DFT results

| Formula | System | Method | Remark | Result |
|---|---|---|---|---|
| Si(100)-(2×1) with a monolayer of hydrogen (one H on every dimerized Si) | reaction Si-H* + SiH4 → Si-SiH3* + H2 (ligand exchange on a hydrogen-ended surface), 1.18 nm² cell | transition-state theory on HSE06-D3(BJ)//r2SCAN+rVV10 with a CCSD(T) cluster correction | not checked against measurements | log_10 r for barrier crossing from the gas phase (r in s⁻¹ per unoccupied site, p = 1 Torr, T = 100 °C) -32.6; log_10 r for barrier crossing from the gas phase (r in s⁻¹ per unoccupied site, p = 1 Torr, T = 200 °C) -25.0; log_10 r for barrier crossing from the gas phase (r in s⁻¹ per unoccupied site, p = 1 Torr, T = 300 °C) -20.0; log_10 r for barrier crossing from the gas phase (r in s⁻¹ per unoccupied site, p = 1 Torr, T = 400 °C) -16.5; log10 of the rate constant (s⁻¹) for reaction from the adsorbed state at 100 °C -26.8; log10 of the rate constant (s⁻¹) for reaction from the adsorbed state at 200 °C -18.6 |
| α-cristobalite SiO2(101) with 4.9 single Si-OH groups per nm² | etch step (*O)3Si(OH) + HI(g) → (*O)3SiI + H2O(g) (HI replacing OH), 1.63 nm² cell | transition-state theory on rev-vdW-DF2//r2SCAN+rVV10 | r2SCAN+rVV10 missed its lab check on barriers | log10 of the pseudo-first-order rate constant in s⁻¹ per free site, from the gas at 1 Torr and 25 °C -12.3; log10 of the pseudo-first-order rate constant in s⁻¹ per free site, from the gas at 1 Torr and 250 °C -6.2; log10 of the pseudo-first-order rate constant in s⁻¹ per free site, from the gas at 1 Torr and 600 °C -2.9; log10 of the rate constant (s⁻¹) from the adsorbed state at 25 °C -5.9; log10 of the rate constant (s⁻¹) from the adsorbed state at 250 °C 1.9 |